Computed values

rhombohedral C1 N3 Nb4 in R-3m, #166
functional: PET-OMAD-S (machine-learned potential)
softest optical mode frequency at q = 0 (negative if unstable): 108.3 cm⁻¹

orthorhombic Cu1 Fe1 O4 P1 in Pnma, #62
functional: PBE+U
heat of formation: -1.89 eV per atom

α-SnSe, +1% uniaxial deformation along [100]
functional: rev-vdW-DF2
maximum distance from Se to its first-shell neighbors: 2.841 Å
average strain perpendicular to the loading direction: -0.162 %

hexagonal Al1 B1 N1 P1 in P-6m2, #187, -2% (0001) biaxial strain
functional: PBE+D3(BJ)
mean atomic volume: 13.5 A^3/atom

tetragonal Cd1 Hg4 S5 in I-4m2, #119
functional: PBEsol
remark: without LO-TO splitting
maximum zone-center phonon frequency (no LO-TO splitting): 273 cm⁻¹

Au2Bi in P63/mmc
functional: PBEsol
heat of formation: 0.13 eV per atom

orthorhombic O8 Ti3 W1 in C222, #21, -3% (010) biaxial strain
functional: PBEsol
lattice parameter along the a axis: 5.277 Å
b lattice parameter: 10.01 Å
lattice parameter c: 5.279 Å
density: 5.426 g/cm3
average nearest-neighbor distance: 1.919 Å
minimum first-shell distance around O: 1.897 Å

HfZr2O6 in P-3m1
functional: PBEsol
mean atomic volume: 10.7 A^3/atom